Task: estimate the LAK on r2SCAN geometries result for an O atom (neighbours Ga at 1.94 Å (which has 5 O), In at 2.14 Å (6 O), Zn at 2.14 Å (4 O), In at 2.17 Å (6 O); 4.0 Å from the defect) at an O vacancy holding one H (charge +1; as H on metal; the missing O was bonded to 2 Ga and 1 Zn; nearest metals Ga at 1.7 Å, Ga at 1.7 Å, Zn at 2.6 Å, Ga at 3.5 Å and Zn at 3.5 Å) in amorphous 2:3:1 indium-gallium-zinc oxide (remark: such values missed their lab check; a learned potential made the glass; includes a lasting rearrangement of the glass).
Answer: oxygen-17 quadrupolar coupling C_Q -1.86 MHz and quadrupole asymmetry parameter η 0.54

Q: What does HSE06 on r2SCAN geometries give for an O atom (bonded to 1 In, 2 Ga and 1 Zn at 1.87 to 2.28 Å) in amorphous 1:3:6 indium-gallium-zinc oxide (no defects, quench #6) (remark: such values missed their lab check; a learned potential made the glass)?
A: The oxygen-17 quadrupolar coupling C_Q is -1.82 MHz.

Task: estimate the r2SCAN result for an O atom (bonded to 1 In and 3 Zn; 3.78 Å from the defect) at an O vacancy (charge +2; the missing O was bonded to 2 In, 1 Ga and 1 Zn; nearest metals Ga at 1.6 Å, Zn at 1.9 Å, In at 2.5 Å, In at 2.7 Å and In at 3.3 Å) in amorphous 2:1:2 indium-gallium-zinc oxide (remark: such values missed their lab check; a learned potential made the glass; includes a lasting rearrangement of the glass).
Answer: oxygen-17 quadrupolar coupling C_Q 1.91 MHz and quadrupole asymmetry parameter η 0.71

Q: What does r2SCAN give for an O atom (bonded to 3 Ga; 2.71 Å from the defect) at an O vacancy holding two H (charge 0; as two H on metals; the missing O was bonded to 2 Ga and 1 Zn; nearest metals Ga at 1.7 Å, Ga at 1.9 Å, Zn at 2.0 Å, Zn at 3.0 Å and Ga at 3.1 Å) in a-GaZnO (Ga:Zn = 2:1) (remark: such values missed their lab check; a learned potential made the glass)?
A: The oxygen-17 quadrupolar coupling C_Q is 5.25 MHz and the quadrupole asymmetry parameter η is 0.18.